* a free-standing (011) film of 8 cation layers cut from polar orthorhombic (Pca21) ZrO2, polar axis c, at -1.5% biaxial strain, with 1 × (OH⁻ added on the positive face and H⁺ added on the negative face) per 37 Å² cell: one-shot HSE06 on r2SCAN+rVV10 orbitals and geometries (remark: not checked against measurements; rough, as the bare film leaves this phase) energy change from the bare film (per pair of charges put on the faces, taking up H2O, negative if favorable) -0.482 eV
* unsupported 8-cation-layer Hf0.5Zr0.5O2 (100) slab cleaved from the tetragonal P42/nmc phase, Miller indices referred to a 3.6 × 3.6 × 5.2 Å cell, alternating Hf and Zr planes, 1 O each replaced by 2 F per surface per 37 Å² cell: one-shot HSE06 on r2SCAN+rVV10 orbitals and geometries (remark: not checked against measurements; it may have no barrier to the lower form; rough, as the bare film leaves this phase; only metastable) energy change from the bare film (per O replaced by 2 F, taking up HF and giving off H2O, negative if favorable) -2.217 eV